DFT results

Crystal; Symmetry; Functional; Mean distance d_avg of the 7 nearest atoms from the Ni site [Å]
CrNiF5; C2/c, no. 15; HSE06 hybrid DFT; 2.193
Ni5Co3B8; Cm, no. 8; r2SCAN meta-GGA; 2.131
Sr2Ca3Ni2; C2/m; r2SCAN meta-GGA; 3.024